Simulation summary

Q: What does B2GP-PLYP-D3(BJ)//ωB97X-D3(BJ) give for the gas-phase ion-pair formation e⁻ + SbH(tBu)2 → SbH(tBu)⁻ + tBu⁺ + e⁻ (remark: not checked against measurements)?
A: The thermochemical threshold energy at 0 K is 7.57 eV.